Computed values

We ran r²SCAN on an aluminum dopant on a silicon site in zircon (ZrSiO4) (net spin moment: 1 μB for charge 0, 0 μB for charge -1) (remark: the same atoms are lower as another defect; such energies were too low in their lab check) and found that its vertical emission energy for recombination of a conduction band electron with the defect in charge state 0 is 4.73 eV and its E_abs for hole photoemission to the valence band from q = 0 (vertical) is 0.51 eV.
We ran RPBE//rev-vdW-DF2 on NH3(ads) → NH2(ads) + H(ads) on Mo(321) at a N(CH3)2 precoverage of 3.6 nm⁻² (slab cell with a surface area of 1.11 nm²) and found that its activation barrier relative to the adsorbed reactant is 0.73 eV, its transition-state energy relative to the separately adsorbed products is 1.88 eV and its ETS(covered) − ETS(clean), both relative to the gas phase is 0.76 eV.
When a C atom (in C12H15HfO; bonded to 3 H and C; one of 2 alike) of the adsorbed product of the step O-Hf(MeCp)2(OMe)* + H2O + H2O → O-Hf(MeCp)2(OH)* + MeOH + H2O (earlier: Hf(MeCp)2Me(OMe) binds at O-H and loses Me as CH4) on α-cristobalite SiO2(101) surface with 4.9 single silanol groups per nm² (adsorbed at a surface density of 0.61 × 10¹⁴ per cm²) is calculated with PBEsol ΔSCF on r2SCAN+rVV10 geometries (remark: not checked against measurements; the product may have lower forms), the core-level C 1s binding-energy shift (relative to C bonded to 3 H and C in gaseous Hf(MeCp)2Me(OMe)) is 0.16 eV.
When the aqueous cleavage of the Si-O bond of Si(CH3)(OH)2-OSiH3 (a cluster model of a low-k organosilicate) by HF (2 further explicit waters, etchant at 1 mol/L, associative path) is calculated with DLPNO-CCSD(T)/CBS//B3LYP-D4 plus ωB97M-V/SMD solvation (remark: this method missed its lab check; the change with temperature is unreliable), the base-10 logarithm of the per-bond Eyring rate in s⁻¹ at 80 °C and an etchant concentration of 1 mol L⁻¹ is -0.5.
We ran PBEsol + defect scattering theory on interstitial C next to a vacancy of Ni in Ni2Si (Pnma) (vacancy on the 4c Ni site whose nearest neighbor is Si at 2.32 Å) (remark: not checked against measurements) and found that its orientationally averaged specific residual resistivity (dilute limit) is 24.7 μΩ cm per at.%.
We ran RPBE + transition-state theory with r2SCAN vibrations on the Si adatom on the Si/W-terminated (110) surface of C11b WSi2 (unreconstructed) (remark: the same calculation in r2SCAN missed its lab check on pure metals' adatoms; this ideal face wouldn't be stable in equilibrium) and found that its log10 of the surface-defect hopping diffusivity in cm²/s at 300 °C, parallel to [-110] is -7.5.
When the second transition state in the aqueous cleavage of the Si-P bond of SiF3-PH2 (a cluster model of phosphorus-doped silicon) by F⁻ (3 further explicit waters, etchant at 1 mol/L, associative path; at this point: Si-O forms) is calculated with ωB97M-V/SMD//B3LYP-D4, the WBI of the Si–P bond to the leaving group is 0.84, the IAO atomic charge at the Si centre is 1.78 e, the q_IAO(leaving P) is -0.25 e and the WBI of the forming Si–O bond is 0.09.
When an O atom (neighbours In at 2.17 Å (which has 5 O), In at 2.19 Å (6 O), In at 2.26 Å (5 O), In at 2.28 Å (5 O)) in indium zinc oxide (amorphous, 5 In per 1 Zn) (sample 1, generated by quenching, no defect introduced, smeared by 1 eV, energy axis anchored to the peak position measured for ZnO) is calculated with r2SCAN with half a core hole (remark: not checked against measurements; a learned potential made the glass), the O K-edge σ_abs at peak 1 of 3 is 1.24 Mb, the oxygen K-edge photoabsorption cross section at peak 2 of 3 is 0.72 Mb and the photoabsorption cross-section σ at the 3rd of 3 O K-edge peaks is 0.99 Mb.
When the reaction Si-O + HBr → Si-Br + H-O of one molecule with one Si-O bond in fluorosilicate glass (SiOF) with 7% F (modelled as Si36F8O68) (at one 1.63 Å bond picked for a low product, with the attacked Si bonded to 4 O, and the leaving O to 2 Si at an angle of 128° to the bond) is calculated with PBE0-D3(BJ) on r2SCAN+rVV10 geometries (remark: the glass is a bond-switching model; the highest of 2 saddles), the calculated supercell bandgap at the Γ point in the transition state is 5.20 eV.
We ran PBEsol ΔSCF on r2SCAN+rVV10 geometries on a C atom (bonded to H, C and N; one of 2 alike) of intact adsorbed 1,3-dimethylimidazol-2-ylidene on OH-terminated anatase TiO2(001) (4.7 terminal OH nm⁻²) (adsorbed at a surface density of 0.78 × 10¹⁴ per cm²) (remark: not checked against measurements; the real surface's full reconstruction is left out; at best metastable, as a reacted form is lower) and found that its core-level C 1s binding-energy shift (relative to C bonded to H, C and N in gaseous IMe) is 0.43 eV.
When an ordered monolayer of the phosphonic acid C10H6F17O3P (R-PO(OH)2 → RPO3H* + ½ H2, R = 1H,1H,2H,2H-perfluorodecyl) on Cu(111) (clean surface) (2.6 × 10¹⁴ molecules/cm², 1 per cell) is calculated with BEEF-vdW on rev-vdW-DF2 geometries (remark: this kind of calculation missed its lab check; such changes were mostly too negative), the WF shift vs. uncoated substrate is -0.02 eV.
When the reaction HF* → F* + H* on Si-terminated tetragonal MoSi2(112) precovered with 16.9 F per nm² (1.24 nm² cell) is calculated with RPBE//rev-vdW-DF2 (remark: the layer has a lower arrangement that the search missed; the barrier may be too high, as the path starts above the reactants' lowest state; the surface itself rearranges; the layer rearranges into a higher form than its reference, and a lower one may exist; may include a further rebuilding of the surface), the apparent activation energy relative to the gas-phase reactant is 1.48 eV and the ETS(covered) − ETS(clean), both relative to the gas phase is 1.09 eV.